First-principles data

Task: estimate the r2SCAN meta-GGA result for AlPtSc (space group Pnma, No. 62).
Answer: flat-surface solar absorptance 42 %, plasmonic figure of merit −ε′/ε″ at 633 nm 0.02, reflectance R at λ = 633 nm 52 % and visible light transmission (VLT) at 10 nm film thickness 27 %

Task: estimate the DFT-LDA result for SrTl3 (space group Pm-3m) (compare: mixture).
Answer: LDA-calculated energy gap 0.00 eV

Task: estimate the r2SCAN+rVV10, from the Fermi surface result for LaI2 (lanthanum diiodide) (space group I4/mmm, No. 139).
Answer: mean free-carrier plasma frequency ωpl 2.46 eV

Q: What does r2SCAN meta-GGA give for Au5Cu (space group P4/mmm, No. 123)?
A: The calculated bandgap energy is 0.00 eV.